Mg3PdGa2Al3 (P31m, #157), neutral gallium vacancy (V_Ga), 27-atom cell
functional: r2SCAN
mean density of states in a window of roughly ±0.4 eV centred on E_F: 0.348 states/eV per atom

CuInSn (R-3m, #166), neutral copper vacancy (V_Cu), 24-atom cell
functional: OFR2
mean density of states in a window of roughly ±0.4 eV centred on E_F: 0.400 states/eV per atom